{"compound": "HfO2/Ge(001) stack", "system": "O atom (bonded to 3 Hf at 2.06 to 2.19 Å; 3.7 Å from the defect's centre; 1.9 Å into the amorphous HfO2 from the interface) at a Ge dangling bond (backed by three Ge) (charge 0; spin moment 1 μB; 0.4 Å into the Ge from the interface) in a stack", "method": "PBEsol ΔSCF on HSE06 geometries", "remark": "atoms' shifts narrowly missed their lab check; one small model of the interface; includes a wider rearrangement of the stack", "initial-state term of the O 1s XPS chemical shift, measured from the mean peak position within the amorphous HfO2 layer of the model without the defect [eV]": -0.42, "core-hole relaxation contribution to the O 1s chemical shift vs. the defect-free a-HfO2 interior average [eV]": -0.25}
{"compound": "hydroxylated hexagonal La2O3(0001) surface at a coverage of 10.0 OH nm⁻²", "system": "surface O atom (bonded to 2 H and 2 La; donating an H bond to Cl, donating an H bond to O; 0.2 Å above the adsorbate-free surface's top heavy atom) beside intact adsorbed MoO2Cl2, surface coverage 0.83 nm⁻²", "method": "r2SCAN ΔSCF on r2SCAN+rVV10 geometries", "remark": "its lab check passed, but had no case like this; one of several forms of this termination; the surface is metastable, as it has a lower form; partly dissociated, with a bond stretched by over 18%; the substrate's O line converged slowly; a bond of the surface opens", "initial-state component of the O 1s binding energy shift with respect to the substrate line [eV]": 2.20}
{"compound": "pristine rhodium (111) substrate", "system": "O atom (in C3NiO3; bonded to C; O-C 1.14 Å) of the adsorbed product of the step Ni(CO)4 → Ni(CO)3* + CO*, surface coverage 1.01 nm⁻²", "method": "r2SCAN ΔSCF on r2SCAN+rVV10 geometries", "remark": "not checked against measurements; the product may have lower forms", "O 1s BE shift, initial-state part (adsorbate-free surface WF added, reference: O bonded to C in gas-phase Ni(CO)4) [eV]": -0.17}
{"compound": "HfO2/SiO2 gate stack on Si0.75Ge0.25(001) biaxially strained to Si", "system": "O atom (bonded to 2 Si at 1.67 Å with an angle of 158°; 1.3 Å from the defect's centre; 0.4 Å into the Si0.75Ge0.25 from the Si0.75Ge0.25/SiO2 interface at the channel's upper face) at a Si vacancy (charge -1; spin moment 1 μB; 1.7 Å into the Si0.75Ge0.25 from the Si0.75Ge0.25/SiO2 interface at the channel's upper face) in a stack", "method": "PBEsol ΔSCF on HSE06 geometries", "remark": "atoms' shifts narrowly missed their lab check; one small model of the interface; the alloy is an ordered stand-in; atoms move off their sites; includes this model's interface dipole", "initial-state contribution to the O 1s core-level shift, referenced to the mean line in the defect-free amorphous SiO2 on the channel's upper face [eV]": -0.20, "final-state contribution to the O 1s core-level shift, referenced to the mean line in the defect-free amorphous SiO2 on the channel's upper face [eV]": -1.17}